## Zn substituting for Al at the Σ3 (111)[1-10] symmetric tilt grain boundary in CsCl-type IrAl, substituting on the most open Al site, one solute atom per 0.62 nm²
r²SCAN results
remark: not checked against measurements
ΔE_seg from a substitutional site in bulk IrAl (negative = attractive): 0.25 eV